Q: What does RPBE//rev-vdW-DF2 give for CH$_3$CH$_2$I* → CH$_3$CHI* + H* on ethylbenzene-precovered Ru(0001) (1.3 molecules/nm²) (1.59 nm² cell, PhEt: ethylbenzene) (remark: the clean surface's cell may differ in width; the clean surface's value is doubtful; further bonds break past the saddle; the top lies below the separated reactants or products)?
A: The ΔΔE_TS (covered − clean, each vs. gas phase) is 1.24 eV.

Q: What does r2SCAN+rVV10//rev-vdW-DF2 give for the surface reaction TaCl$_5$_ad → TaCl$_4$_ad + Cl_ad on Si-terminated TaSi$_2$(10$\bar{1}$2) in the presence of 13.8 coadsorbed H per nm² (1.53 nm² cell) (remark: the same calculation in rev-vdW-DF2 missed its lab check on clean surfaces' barriers; the surface itself rearranges; it binds differently on the clean surface)?
A: The ΔΔE_TS (covered − clean, each vs. gas phase) is 1.59 eV.

Task: estimate the optB88-vdW//rev-vdW-DF2 result for the reaction Sc(Me-amd)Cp2* + H* → ScCp2* + HMe-amd* on Al/Sc-terminated Al3Sc(111) precovered with 6.9 H per nm² (2.03 nm² cell, HMe-amd: N,N'-dimethylacetamidine, Me-amd: N,N'-dimethylacetamidinate) (remark: the same calculation in rev-vdW-DF2 missed its lab check on clean surfaces' barriers; the layer rearranges into a higher form than its reference, and a lower one may exist; the search may have missed a lower arrangement of the layer; only an estimate, as no saddle converged; the clean surface's cell may differ in width; the clean surface's value is doubtful).
Answer: ΔΔE_TS (covered − clean, each vs. gas phase) 0.26 eV

Task: estimate the optB88-vdW//rev-vdW-DF2 result for the reaction Mo(CO)6* → Mo(CO)5* + CO* on Mo(321) precovered with 10.8 H per nm² (1.67 nm² cell) (remark: the same calculation in rev-vdW-DF2 missed its lab check on clean surfaces' barriers; the saddle has no imaginary mode on a rigid slab; the clean surface was searched harder than the layer).
Answer: ΔΔE_TS (covered − clean, each vs. gas phase) 1.88 eV

Task: estimate the rev-vdW-DF2 result for the reaction Co(iPr-dad)2* → Co(CH3CH(CH3)NCHCNCH(CH3)CH3)(iPr-dad)* + H* on Co/Si-terminated CoSi(100) precovered with 3.8 I per nm² (1.56 nm² cell, iPr-dad: 1,4-diisopropyl-1,4-diazabutadiene) (remark: this method missed its lab check on clean surfaces' barriers; the search may have missed a lower arrangement of the layer; it binds differently on the clean surface).
Answer: ΔΔE_TS (covered − clean, each vs. gas phase) -0.11 eV

Q: What does RPBE//rev-vdW-DF2 give for N$_2$O(ads) → N$_2$(ads) + O(ads) on acetylacetonate-covered Rh(111) (1.9 ligands/nm²) (1.57 nm² cell, acac: acetylacetonate) (remark: the clean surface's cell may differ in width)?
A: The ΔΔE_TS (covered − clean, each vs. gas phase) is 0.13 eV.

Q: What does r2SCAN+rVV10//rev-vdW-DF2 give for WOF$_4$* dissociation into WF$_4$* and O* on the Si-terminated (112) surface of tetragonal WSi$_2$ with 18.5 preadsorbed W atoms per nm² (1.24 nm² cell) (remark: the same calculation in rev-vdW-DF2 missed its lab check on clean surfaces' barriers; the barrier may be too high, as the path starts above the reactants' lowest state; the surface itself rearranges; the layer is metastable; it binds differently on the clean surface; the clean surface's value is doubtful; further bonds break past the saddle)?
A: The ΔΔE_TS (covered − clean, each vs. gas phase) is -5.98 eV.

Task: estimate the rev-vdW-DF2 result for *TiCl$_4$ + *H → *TiCl$_3$ + *HCl on C54-TiSi$_2$(111), Si-terminated, with 17.6 H/nm² preadsorbed (1.36 nm² cell) (remark: this method missed its lab check on clean surfaces' barriers; the layer has a lower arrangement that the search missed; the barrier may be too high, as the path starts above the reactants' lowest state; the surface itself rearranges; the layer rearranges into a higher form than its reference, and a lower one may exist; the search may have missed a lower arrangement of the layer; may include a further rebuilding of the surface; it binds differently on the clean surface).
Answer: ΔΔE_TS (covered − clean, each vs. gas phase) 1.04 eV

Q: What does rev-vdW-DF2 give for Ir(CH$_2$CHCH$_2$)(CO)$_3$* + O* → Ir(CH$_2$CCH$_2$)(CO)$_3$* + OH* on Ir(111) predosed to 7.4 O per nm² (1.61 nm² cell) (remark: this method missed its lab check on clean surfaces' barriers; the barrier may be far too high, as the path may not begin at the reactant's lowest pose; the clean surface was searched harder than the layer; the clean surface's cell may differ in width)?
A: The ΔΔE_TS (covered − clean, each vs. gas phase) is 2.14 eV.

Q: What does RPBE//rev-vdW-DF2 give for the dissociation of C$_2$H$_5$* into C$_2$H$_4$* and H* on the Si-terminated NiSi$_2$(111) surface precovered with 15.6 Si atoms/nm² (1.15 nm² cell) (remark: the barrier may be too high, as the path starts above the reactants' lowest state; the surface itself rearranges)?
A: The ΔΔE_TS (covered − clean, each vs. gas phase) is 0.42 eV.

Task: estimate the r2SCAN+rVV10//rev-vdW-DF2 result for the surface reaction Ti(CH$_3$)Cl$_3$(a) → TiCl$_3$(a) + CH$_3$(a) on Al-terminated Al$_3$Ti(110) with C preadsorbed at 10.7 atoms nm⁻² (1.4 nm² cell) (remark: the same calculation in rev-vdW-DF2 missed its lab check on clean surfaces' barriers; the layer has a lower arrangement that the search missed; the surface itself rearranges; counts from the reactant's rearranged layer; the top may be too high, as its layer is in a higher form than the reactant's; may include a further rebuilding of the surface; the clean surface was searched harder than the layer).
Answer: ΔΔE_TS (covered − clean, each vs. gas phase) -1.96 eV

Task: estimate the RPBE//rev-vdW-DF2 result for the reaction AlCl3* → AlCl2* + Cl* on Al-terminated θ-CuAl2(001) precovered with 2.2 hfac per nm² (1.83 nm² cell, hfac: hexafluoroacetylacetonate) (remark: the surface itself rearranges; counts from the reactant's rearranged layer; the search may have missed a lower arrangement of the layer; the clean surface's cell may differ in width).
Answer: ΔΔE_TS (covered − clean, each vs. gas phase) 1.76 eV

Q: What does rev-vdW-DF2 give for MoO$_2$Br$_2$* + H* ⟶ MoO$_2$Br* + HBr* over the Si-terminated tetragonal-phase MoSi$_2$(112) slab precovered with 7.3 H atoms per nm² (1.24 nm² cell) (remark: this method missed its lab check on clean surfaces' barriers; the surface itself rearranges; the layer rearranges into a higher form than its reference, and a lower one may exist; the clean surface's value is doubtful)?
A: The ΔΔE_TS (covered − clean, each vs. gas phase) is 0.52 eV.

Task: estimate the RPBE//rev-vdW-DF2 result for the reaction Al(CH3CH(CH2)CH3)3* → Al(CH3CH(CH2)CH3)2* + CH3CH(CH2)CH3* on Al-terminated RuAl(100) precovered with 1.9 (EtCp) per nm² (1.61 nm² cell) (remark: counts from the reactant's rearranged layer; the top may be too high, as its layer is in a higher form than the reactant's; the search may have missed a lower arrangement of the layer; the clean surface was searched harder than the layer; it binds differently on the clean surface).
Answer: ΔΔE_TS (covered − clean, each vs. gas phase) 1.74 eV

Task: estimate the optB88-vdW//rev-vdW-DF2 result for the reaction SiH2Cl2* → SiH2Cl* + Cl* on Si-terminated NbSi2(10-12) precovered with 16.3 F per nm² (1.53 nm² cell) (remark: the same calculation in rev-vdW-DF2 missed its lab check on clean surfaces' barriers; the layer has a lower arrangement that the search missed; the barrier may be far too high, as the path may not begin at the reactant's lowest pose; the surface itself rearranges; counts from the reactant's rearranged layer; the top may be too high, as its layer is in a higher form than the reactant's; may include a further rebuilding of the surface; it binds differently on the clean surface).
Answer: ΔΔE_TS (covered − clean, each vs. gas phase) 5.41 eV

Task: estimate the r2SCAN+rVV10//rev-vdW-DF2 result for the reaction SiH3CH3* → CH3* + SiH3* on Si-terminated PtSi(011) (axes b < a < c) precovered with 5.1 F per nm² (1.58 nm² cell) (remark: the same calculation in rev-vdW-DF2 missed its lab check on clean surfaces' barriers; it binds differently on the clean surface).
Answer: ΔΔE_TS (covered − clean, each vs. gas phase) 0.96 eV